DFT results

At the r²SCAN+rVV10 level, titanium-doped o-Hf₀.₅Zr₀.₅O₂ (Pbcn), dopant content 9.38% of cation sites (fully relaxed, single Zr₁₅Hf₁₄Ti₃O₆₄ SQS) (remark: not checked against measurements) shows a ΔE vs. Pca2_1 of 54.2 meV per formula unit.

At the r2SCAN level, tetragonal (P42/nmc) Hf0.5Zr0.5O2 with Y on 3.12% of the cation sites and Ta on 3.12% of the cation sites (stress-free, one quasi-random Hf15Zr15YTaO64 cell) (remark: the same calculation in r2SCAN+rVV10 missed its lab check) shows a ΔE vs. Pca2_1 of 50.4 meV per formula unit.

At the r2SCAN level, P42/nmc tetragonal ZrO₂, Sb on 18.8% of cation sites, compensating O vacancies on 4.69% of O sites (fully relaxed, single Zr₂₆Sb₆O₆₁ SQS) (remark: the same calculation in r2SCAN+rVV10 missed its lab check; the tetragonal cell is distorted, and is tetragonal only on average) shows a ΔE vs. Pca2_1 of -27.4 meV per formula unit.

At the r2SCAN level, monoclinic P21/c ZrO₂ doped with 6.25% C on the cation sites (fully relaxed, single Zr₃₀C₂O₆₄ SQS) (remark: not checked against measurements) shows a ΔE vs. Pca2_1 of -52.7 meV per formula unit.